Simulation summary

| Formula | Symmetry | System | Theory | Result |
|---|---|---|---|---|
| cubic TlBa2NbO6 | Fm-3m | - | DFT-HSE06 | mean atomic volume 15 Å³/atom |
| triclinic Fe4Sb5Te3 | P1 | - | DFT-r2SCAN | formation enthalpy 0.0 eV/atom |
| cubic Y2RuRh | Fm-3m | (111) surface plane | DFT-r2SCAN | E_surf 1.7 J/m² |
| rhombohedral BaTi16N20 | R-3m | - | DFT-r2SCAN | weighted surface energy γ̄ (Wulff shape) 0.95 J/m²; elongation of the Wulff shape 1 |
| tetragonal AgCd2InSe4 | I-42m | - | DFT-r2SCAN | bulk modulus B 51 GPa |
| hexagonal YPt6Ga4 | P-6m2 | - | DFT-r2SCAN | net magnetization 0.0 μ_B/atom |
| monoclinic Y3AlO6 | P21/c | - | DFT-HSE06 | calculated E_g 6.5 eV |
| triclinic Bi6Cu5O12 | P-1 | - | DFT-PBEsol | G-modulus 22 GPa; modulus of elasticity 58 GPa |
| Ti3Ag2B4 | P-3m1 | - | DFT-r2SCAN | net magnetization 0.0 μ_B/atom |
| MgZn2Ge6As8 | P4332 | - | DFT-HSE06 | calculated E_g 1.8 eV |
| monoclinic RbSc21Se30 | C2/m | - | DFT-r2SCAN | net magnetization 0.0 μ_B/atom |
| hexagonal HfIrAs | P-62m | (11-21) surface plane | DFT-r2SCAN | E_surf 0.9 J/m² |